At the r²SCAN+rVV10 level, monoclinic AlBN2 (Pm, monoclinic) (-1.5% biaxial strain in the (100) plane) shows a volume per atom of 9.2 Å³ per atom.